An O atom (bonded to 4 Hf at 2.08 to 2.41 Å; 4.6 Å from the defect's centre; 5.2 Å into the amorphous HfO2 from the other interface) at an O vacancy (charge +2; 4.2 Å into the amorphous HfO2 from the interface) in a stack of amorphous HfO2 on single-layer WS2 was studied in HSE06 on HSE06+D3(BJ) geometries (remark: one small model of the interface), where its ground-state O partial charge from intrinsic atomic orbitals equals -0.80 e.

Within PBEsol (partly with r2SCAN force constants) + T-matrix and Boltzmann transport, N_{O} in monoclinic HfO2 (threefold O site, charge +4, 1 unpaired electron, N relaxed off the site like an interstitial beside a vacancy, no free-carrier scattering, 1×10²⁰ cm⁻³, direction-averaged) (remark: the same calculation in r2SCAN missed its lab check on dopants that give free carriers; the defect's scattering is probably a little low; leaves out scattering by the defect's spin or reorientation; the host's anharmonic force constants fit less well than usual) is found to have a κ_lat at 300 K with boundary scattering (L = 20 nm) of 4.19 W/m·K, a κ_lat at 300 K with boundary scattering (L = 100 nm) of 6.11 W/m·K and a κ_lat at 300 K with boundary scattering (L = 1000 nm) of 8.39 W/m·K.

Within LAK on r2SCAN geometries, a Zn atom (bonded to 4 O; 3.82 Å from the defect) at interstitial H (charge -1; as H on metal; nearest metals Ga at 1.6 Å, Zn at 1.9 Å, Zn at 3.1 Å, In at 3.2 Å and In at 3.3 Å) in amorphous mixed oxide of indium, gallium and zinc in the atomic proportions 2:1:3 (remark: such values missed their lab check; a learned potential made the glass; usually not the lowest form at this charge; includes a lasting rearrangement of the glass) is found to have a ⁶⁷Zn quadrupolar coupling constant C_Q of 31.2 MHz.

Within r2SCAN ΔSCF, a Zn atom (neighbours O at 1.96, 1.97, 2.00 and 2.07 Å; nearest metal Zn at 2.67 Å; 2.36 Å from the defect) at interstitial H (charge +1; as a hydroxyl; nearest metals Zn at 2.4 Å, Zn at 2.4 Å, Zn at 2.5 Å, Zn at 2.5 Å and Zn at 2.7 Å) in gallium zinc oxide (amorphous, 1 Ga per 5 Zn) (remark: not checked against measurements; a learned potential made the glass; without the cell's charged background, about 0.2 eV higher per unit of positive charge) is found to have a core-electron binding energy shift ΔCEBE of Zn 2p from the Zn mean in the defect-free film of 0.07 eV.

an M-phase (P21/c) Hf0.5Zr0.5O2 (-111) film with 6 layers of metal ions and vacuum on both sides (layer-ordered Hf/Zr, no adsorbates, 2 Dy on Hf sites with 1 O vacancy per 44 Å² cell, dopants in the middle layers) was studied in one-shot HSE06 on r2SCAN+rVV10 orbitals and geometries (remark: not checked against measurements), where its E_sol per Dy (bixbyite Dy2O3 → monoclinic HfO2) equals 0.667 eV per Dy.

Within DFT-HSE06, C_{i} in InP (neutral charge state, spin magnetic moment 2 μB) (remark: rough, as an atom is too loosely held to be harmonic) is found to have a smallest eigenvalue of the on-site force-constant matrix of C of 2.0 eV/Å², an on-site IFC of C (intermediate axis) of 15.1 eV/Å² and an on-site spring constant k_max of carbon in the direction of greatest stiffness of 30.5 eV/Å².

Within rev-vdW-DF2, subsurface interstitial H under the Mo(100) surface (1.3 H atoms/nm², most stable site 2.15 to 4.3 Å deep) (remark: this method missed its lab check on pure metals) is found to have a ΔE relative to on-surface H of 1.20 eV.

Within HSE06 on r2SCAN+rVV10 geometries, tetragonal P42/nmc ZrO2 (in-plane cell vectors of the polar phase's (101) plane scaled by +1% biaxial strain, own orientation of lowest energy) (remark: not checked against measurements) is found to have a highest occupied level relative to that of the polar Pca2_1 film, aligned at the anions of -0.22 eV and an anion-aligned conduction band edge, with the polar Pca21 film's conduction band edge as zero of -0.07 eV.

Within r2SCAN molecular dynamics, one impact of a neutral 25 eV Ar atom on GaN(0001) with θ(Cl) = 3/4 ML, 1 ML being one per top Ga (θi = 0°, aim point 0.1 Å off the centre of the largest gap between the top atoms, impact parameters 0.89 Å to Ga (0.1 Å below the top) and 0.96 Å to N (0.7 Å below the top), T = 0 K, depth zero at the host's topmost atom and positive inward) (remark: one trajectory, not a mean) is found to have a change in potential energy ΔU at t = 237 fs of 8.98 eV and a change in potential energy ΔU at t = 278.4 fs of 10.46 eV.

Within DD-PBE0 on HSE06 geometries, the F_{O}-C_{O} associate in bixbyite In2O3 (charge 0, spin 1/2, about C1 symmetry, nucleus: In with 1 C at 2.11 Å and 4 O at 2.14 to 2.28 Å, 2.11 Å from the atom with the most spin) (remark: this charge is never the stable one; the isotropic part lacks core polarization) is found to have an isotropic part of the ¹¹⁵In hyperfine interaction of -245 MHz and an axial component of the ¹¹⁵In hyperfine tensor, (A∥ − a_iso)/2 of 9.96 MHz.

C on N's site next to C on N's site in wurtzite AlN in P63mc (charge +3, spin 1/2, about Cs symmetry, nucleus: C with 1 C at 1.34 Å and 4 Al at 1.93 to 2.30 Å, part of the defect, 1.34 Å from the atom with the most spin) was studied in DFT-HSE06, where its A(¹³C) principal value (smallest in magnitude) equals -20.9 MHz, its intermediate-magnitude principal value of the ¹³C hyperfine tensor equals -24.1 MHz, its ¹³C hyperfine principal value Azz (largest in magnitude) equals 63.9 MHz and its part of the ¹³C hyperfine constant a_iso due to core-electron spin polarization equals -30.7 MHz.

the Si vacancy on Si/W-terminated C11b WSi2(103) (ideal cut) was studied in DFT-r2SCAN (remark: not checked against measurements; this ideal face wouldn't be stable in equilibrium), where its Vineyard prefactor for hopping along [010] equals 11 THz and its magnitude of the imaginary frequency at the saddle point, along [010] equals 3.4 THz.

An O atom (bonded to 3 Ga; 3.36 Å from the defect) at interstitial H (charge +1; as a hydroxyl; nearest metals Ga at 2.3 Å, Ga at 2.5 Å, Ga at 2.5 Å, Ga at 2.9 Å and Zn at 3.0 Å) in amorphous mixed oxide of indium, gallium and zinc in the atomic proportions 2:3:1 was studied in HSE06 on r2SCAN geometries (remark: such values missed their lab check; a learned potential made the glass; includes a lasting rearrangement of the glass), where its ¹⁷O quadrupolar coupling constant C_Q equals 4.42 MHz.

An O atom (bonded to 1 In, 1 Ga and 2 Zn; 2.73 Å from the defect) at an O vacancy with one H 3.9 Å away (charge -1; as H on metal; the missing O was bonded to 1 In, 2 Ga and 1 Zn; the metals nearest to the vacant site are Ga at 1.8 Å, In at 2.0 Å, In at 2.2 Å, Zn at 2.5 Å and In at 3.2 Å) in amorphous In-Ga-Zn oxide (In:Ga:Zn = 1:2:1) was studied in DFT-r2SCAN (remark: not checked against measurements; a learned potential made the glass; the structure isn't a minimum in HSE06; metals trap two of the electrons, and in HSE06 such forms are almost never as stable as charge +1; without the cell's charged background, about 0.2 eV higher per unit of positive charge; with the core hole its sign may differ), where its O 1s binding energy shift in the initial-state approximation, relative to the O mean in the pristine film equals -0.23 eV and its initial-state oxygen 1s core-electron binding energy minus that of the same atom without the defect equals -0.33 eV.

Vacancy-mediated Hf diffusion in TaSi2 in P6222, No. 180 (Ta-substitutional, in a pair with V_Ta, rich limits at Δμi = 0 or zero vacancy formation energy, whichever is reached first, without other compounds) was studied in RPBE on r2SCAN geometries (remark: the same calculation in r2SCAN missed its lab check; an upper bound; diffusion in real samples may be far faster), where its activation energy for diffusion including vacancy formation in the tantalum-rich limit equals 8.30 eV and its activation energy for diffusion including vacancy formation in the silicon-rich limit equals 6.97 eV.

one Nb atom on free-standing monolayer 1H-MoSe2 with a vacancy of one Mo and all its six Se neighbours (at the transition state for passing through) was studied in r2SCAN+rVV10, where its perpendicular distance from the mid-plane of the sheet equals 0.00 Å, its Bader charge of Nb equals 0.92 e, its Hirshfeld spin population of Nb, N↑ − N↓ equals 0.05 Bohr magnetons, its net spin magnetization equals 1 Bohr magnetons, its nearest-neighbor Nb–Se distance equals 2.50 Å and its nearest-neighbor Nb–Mo distance equals 2.85 Å.